DFT results

reaction MoH2Cp2* → MoH2(Cp)* + (Cp)* on Mo(110) precovered with 4.6 NH per nm², in-plane cell area 1.75 nm² by rev-vdW-DF2 (remark: this method missed its lab check on clean surfaces' barriers) → activation energy (E_a) relative to the adsorbed reactant state 0.26 eV, apparent activation energy relative to the gas-phase reactant -3.59 eV
the gas-phase dissociation Mo(CO)4(NH3)⁺ → Mo(CO)3(NH3)⁺ + CO by ωB97M-V//ωB97X-D3(BJ) (remark: not checked against measurements; far from the other functionals) → dissociation energy D_0 1.31 eV
decomposition of surface-bound BBB to surface-bound B2 and boron adatom on Rh(211) by harmonic transition-state theory on rev-vdW-DF2 (remark: this method missed its lab check on barriers; the surface itself rearranges; the saddle has no imaginary mode on a rigid slab) → log10(k_f/s⁻¹) at 200 °C 10.5, log10(k_f/s⁻¹) at 300 °C 10.9, log10(k_f/s⁻¹) at 400 °C 11.2
aqueous cleavage of the Si-Si bond of SiH(OSiH3)(SiH3)-SiH3 (a cluster model of silicon's native oxide) by water, neat H₂O, associative path, 3 added explicit H₂O by LC-ωPBE-D3(BJ)/SMD//B3LYP-D4 (remark: this method missed its lab check) → ΔG‡ at 25 °C (maximum rise in G from the reactants or any prior minimum) 120.0 kJ mol⁻¹, log10 of the per-bond transition state theory rate in s⁻¹ at 25 °C in pure H2O -8.2
SO₂ on Ru(0001) precovered with 0.25 ML O in hcp sites, (2×2) cell, molecular adsorbate, areal density 0.99 nm⁻² by r²SCAN+rVV10 → adsorbate net charge from Bader analysis -0.52 e, adsorption-induced work function change 0.68 eV
amorphous In-Ga-Zn oxide (In:Ga:Zn = 2:1:2), In atom (neighbours O at 2.16, 2.20, 2.21 and 2.21 Å; nearest metal Zn at 3.07 Å; 1.97 Å from the defect) with the most spin in its sphere at an O vacancy (charge +1; the missing O was bonded to 3 In and 1 Zn; nearest metals In at 2.0 Å, Zn at 2.1 Å, In at 2.2 Å, In at 2.6 Å and Zn at 3.6 Å) by r2SCAN (remark: a learned potential made the glass; this form is never the stable one in HSE06) → s-like net spin within the atom's PAW radius 0.115 electrons, p-projected spin density integrated over the atomic PAW sphere 0.088 electrons, d-projected spin population within the atomic PAW sphere 0.002 electrons
bare W(110), reaction Si(nPr)Cl3 → SiC3H7* + Cl* + Cl* + Cl* (Si(nPr)Cl3 = trichloro(propyl)silane), 1.13 nm² cell by RPBE//r²SCAN+rVV10 (remark: not checked against measurements) → reaction energy before product desorption, relative to the separated reactants, with the surface annealed -3.16 eV
amorphous gallium-zinc oxide (1:1 Ga:Zn), Ga atom (neighbours O at 1.77, 1.88, 1.90 and 1.92 Å; nearest metal Ga at 2.79 Å; 2.38 Å from the defect) at an O vacancy holding two H (charge +1; as two H on metals; the missing O was bonded to 2 Ga and 1 Zn; nearest metals Ga at 2.0 Å, Zn at 2.0 Å, Ga at 2.4 Å, Zn at 3.1 Å and Ga at 3.2 Å) by r2SCAN (remark: a learned potential made the glass; the structure isn't a minimum in HSE06; this form is never the stable one in HSE06) → s-like net spin within the atom's PAW radius -0.001 electrons, p-projected spin density integrated over the atomic PAW sphere 0.000 electrons, d-projected spin population within the atomic PAW sphere 0.002 electrons
NO adsorption on the bare alpha-quartz SiO₂(0001) slab capped by siloxane bridges, molecular adsorbate, areal density 0.70 nm⁻² by HSE06-D3//r²SCAN+rVV10 (remark: not checked against measurements) → adsorption energy E_ads (negative = exothermic) -0.13 eV
β-Si₃N₄(0001) functionalized with NH₂ at 6.0/nm² and NH at 6.0/nm², band of the rock of NH2 bonded to Si (7 modes per cell) at the reacting site before the step N-H* + MoF6 → N-MoF5* + HF, in-plane cell area of 1.5 nm² by r²SCAN+rVV10 (remark: such values missed their lab check in r2SCAN+rVV10) → intensity-weighted ⟨ν̃_harm⟩ 871 cm⁻¹, harmonic wavenumber after deuteration (H → D) 685 cm⁻¹
diamond cubic Si, Si vacancy (V_Si), overall spin moment 0 μB when the defect charge is 0, 1 μB when it is -1 by r2SCAN (remark: the spin is unsure; such values missed their lab check) → lattice relaxation energy in charge state 0, starting from the relaxed structure of charge state -1 0.13 eV, Huang–Rhys factor in charge state 0, starting from the geometry of charge state -1 9.8, energy of the effective phonon mode at charge 0, 1D configuration coordinate for the 0/-1 transition 13 meV, lattice relaxation energy in charge state -1, starting from the relaxed structure of charge state 0 0.12 eV, Huang–Rhys factor in charge state -1, starting from the geometry of charge state 0 8.0, energy of the effective phonon mode at charge -1, 1D configuration coordinate for the 0/-1 transition 15 meV
AlClI₂ on Al-terminated γ-TiAl(110) by detailed balance with unit sticking on optB88-vdW//rev-vdW-DF2 (remark: the same calculation in rev-vdW-DF2 missed its lab check on binding energies) → log10 of the rate constant for desorption in s⁻¹ at 200 °C -5.3, log10 of the rate constant for desorption in s⁻¹ at 300 °C -1.4, log10 of the rate constant for desorption in s⁻¹ at 400 °C 1.4
the aqueous cleavage of the Si-N bond of SiF3-NHSiH3 (a cluster model of silicon nitride) by HF with acetic acid, 3 further explicit waters, etchant at 1 mol/L, its parts already together, associative path by LC-ωPBE-D3(BJ)/SMD//B3LYP-D4 (remark: this method missed its lab check; the change with temperature is unreliable; ωB97M-V's Si-N barriers are far below those from measured etch rates) → log10 of the reaction rate per bond in 1/s from the Eyring equation at 80 °C with the preassociated etchant complex at 1 M 6.3
N_O in amorphous In-Ga-Zn-O (In:Ga:Zn = 3:1:1), O site, d(O–Zn) = 1.96, 2.06, 2.14 Å and d(O–In) = 2.08 Å in the defect-free cell by r2SCAN (remark: a learned potential made the glass; not checked against measurements, and a related check on crystals missed; a single hole may be bound too weakly; one site in one model; in a larger cell the conduction band may take its electrons) → (0/1-) charge transition level below the CBM -0.14 eV, (0/1-) charge transition level above the VBM 1.45 eV
gas-phase ion-pair formation e⁻ + Hf(NH2)2(NMe2) → Hf(NH2)2⁺ + NMe2⁻ + e⁻ by ωB97M-V//ωB97X-D3(BJ) (remark: not checked against measurements) → thermodynamic threshold energy at 0 K 9.60 eV
the reaction CH3CHNCH3* → CH3CNCH3* + H* on Al/Sc-terminated Al3Sc(111) by RPBE//rev-vdW-DF2 (remark: not checked against measurements) → ΔE_rxn (species adsorbed separately) -0.03 eV
capacitor at V = 0 (film: wurtzite ZnO (0001), both electrodes: NiSi₂ (111) with Si termination), CaF₂-structure NiSi₂ strained onto a film of 8 cation planes, atomically abrupt contacts, single-domain state by LDA on r²SCAN+rVV10 geometries (remark: not checked against measurements; carriers spilled into the film in r2SCAN+rVV10, so barriers and fields reflect a pinned band edge, not the interface) → E_z in the film (+z along the out-of-plane polarization) 2.7 MV/cm
amorphous indium-zinc oxide (1:5 In:Zn), O atom (bonded to 4 Zn at 1.91 to 1.95 Å), non-defective cell, melt-quench realization 1 by LAK on r²SCAN geometries (remark: such values missed their lab check; a learned potential made the glass) → oxygen-17 quadrupolar coupling C_Q 0.73 MHz
reaction IrCp(CO)2(g) + 1/2 CH3CH(CH3)OH(g) → Ir(s) + CpH(g) + 1/2 CH3C(CH2)OH(g) + 2 CO(g) by RPBE//rev-vdW-DF2 (remark: this method missed its lab check, putting depositions too far uphill) → electronic energy of reaction 1.80 eV, reaction Gibbs energy at 200 °C with all gaseous species at partial pressures of 1 bar 0.24 eV, reaction Gibbs energy at 300 °C with all gaseous species at partial pressures of 1 bar -0.05 eV, reaction Gibbs energy at 400 °C with all gaseous species at partial pressures of 1 bar -0.33 eV
low-density amorphous structure of InGaZnO₄ at 5.53 grams per cubic centimetre, Ga atom (bonded to 4 O; 2.74 Å from the defect) at interstitial H (charge +1; as a hydroxyl; nearest metals Zn at 2.3 Å, Zn at 2.4 Å, In at 2.5 Å, Ga at 2.7 Å and Ga at 3.4 Å) by HSE06 on r²SCAN geometries (remark: such values missed their lab check; a learned potential made the glass; the sign means little, as η is near 1) → nuclear quadrupole coupling constant C_Q of ⁷¹Ga -15.6 MHz
amorphous In-Ga-Zn oxide (In:Ga:Zn = 1:1:2), O atom (bonded to 2 In and 1 Ga; 3.55 Å from the defect) at an O vacancy (charge +2; the missing O was bonded to 1 In, 1 Ga and 2 Zn; nearest metals Zn at 2.4 Å, In at 2.4 Å, Zn at 2.6 Å, Ga at 2.8 Å and Ga at 3.6 Å) by r2SCAN (remark: such values missed their lab check; a learned potential made the glass; includes a lasting rearrangement of the glass) → oxygen-17 quadrupolar coupling C_Q 5.11 MHz, EFG asymmetry parameter η 0.46
gaseous Cu(NMe2)2⁻, anion of: bis(dimethylamido)copper by ωB97M-V//ωB97X-D3(BJ) → 2S+1 (ground state) 1
(Y_Hf, V_O) defect pair at the 180° domain wall parallel to (100) in the polar orthorhombic Pca2₁ phase of Hf₀.₅Zr₀.₅O₂, tetragonal pattern maintained, in-register polar layers, cation planes alternating along the c axis, defect charge +1, sites (0, 0, 0) and (0.25, -0.25, -0.25) in nonpolar parent coordinates, O site with CN = 3, DW area per defect 51 Å², DW motion keeping each O in its cation tetrahedron by LDA on r²SCAN+rVV10 geometries (remark: not checked against measurements; the wall slides freely from some places; the fixed cell favours places midway through a step; depends on the cell's width; uncorrected for its images' field, which can attract the wall) → overall migration barrier of the domain wall past the defect in the easier direction 0.877 eV, overall energy barrier for the domain wall to pass the defect, harder direction 1.108 eV
amorphous form of Ga₂O₃, Ga atom (neighbours O at 1.82, 1.86, 1.86 and 1.87 Å; nearest metal Ga at 3.11 Å; 4.95 Å from the defect) at an O vacancy holding one H (charge 0; as H on metal; the missing O was bonded to 3 Ga; nearest metals Ga at 1.1 Å, Ga at 1.8 Å, Ga at 3.0 Å, Ga at 3.5 Å and Ga at 3.7 Å) by r2SCAN (remark: a learned potential made the glass; this form is never the stable one in HSE06) → s-like net spin within the atom's PAW radius 0.001 electrons, p-projected spin density integrated over the atomic PAW sphere 0.001 electrons, d-projected spin population within the atomic PAW sphere 0.000 electrons
the gas-phase dissociative electron attachment e⁻ + CH2FBr → CH2F + Br⁻ by r²SCAN-D4//ωB97X-D3(BJ) (remark: not checked against measurements) → thermodynamic threshold energy at 0 K -0.48 eV
the reaction CH2NC(CH3)NC* + O* → CHNC(CH3)NC* + OH* on Co(0001) by optB88-vdW//rev-vdW-DF2 (remark: not checked against measurements) → ΔE_rxn (species adsorbed separately) 0.08 eV
B2 RuAl (space group Pm-3m), Ir on Ru's site by RPBE (remark: not checked against measurements) → elastic dipole P, with P_ij = P δ_ij (positive for expansion of the host) 0.0 eV
polar o-phase (Pca21) Hf₀.₅Zr₀.₅O₂ (111) film with 2 layers of metal ions and vacuum on both sides, polar along c, Hf and Zr ordered in alternate layers, after adsorption of 4 H₂O on each face of the 45 Å² cell by one-shot HSE06 on r²SCAN+rVV10 orbitals and geometries (remark: not checked against measurements; some molecules are loosely bound and turn easily; sensitive to the arrangement of H; the k-mesh can miss a band edge) → χ (bulk CBM, P⁺ surface) 0.69 eV, bulk-based EA of the negatively polarized surface 1.00 eV
isolated neutral Fe–Os atom pair, lowest-energy electronic solution found by scalar-relativistic r²SCAN → energy spacing of the two most stable electronic configurations identified at an interatomic distance of 0.3 Å 0.02 eV, energy spacing of the two most stable electronic configurations identified at an interatomic distance of 0.35 Å 0.16 eV, energy spacing of the two most stable electronic configurations identified at an interatomic distance of 0.45 Å 0.40 eV, energy spacing of the two most stable electronic configurations identified at an interatomic distance of 0.5 Å 0.24 eV, energy spacing of the two most stable electronic configurations identified at an interatomic distance of 0.6 Å 0.37 eV, energy spacing of the two most stable electronic configurations identified at an interatomic distance of 0.7 Å 0.83 eV
bixbyite In₂O₃ (space group Ia-3, no. 206), complex of substitutional Zr on the In site and the In vacancy (Zr_In–V_In), charge state -2, on the In site with 6 O neighbors at 2.18 Å and the In site with 6 O neighbors at 2.13–2.23 Å by r2SCAN (remark: such values missed their lab check, which had only other elements) → ΔE_B(In 3d) relative to the perfect crystal (initial state, mean of 2 atoms 2.9 Å from the defect centre) -0.79 eV, ΔE_B(In 3d) relative to the perfect crystal (initial state, mean of 2 atoms 4.4 Å from the defect centre) -0.98 eV, In 3d XPS binding energy shift from the pristine host (initial-state approximation, one atom 4.9 Å away from the defect center) -1.00 eV
SiCl₂OH(ads) → SiCl₂(ads) + OH(ads) on hexagonal MoSi₂(10-11) (Si termination) by optB88-vdW//rev-vdW-DF2 (remark: not checked against measurements) → ΔE_rxn (species adsorbed separately) -0.17 eV
gaseous SiClBrI, name: bromochloroiodosilyl radical by ωB97X-D3(BJ) → Hirshfeld spin population on the Br atom 0.12, Hirshfeld spin population on the I atom 0.17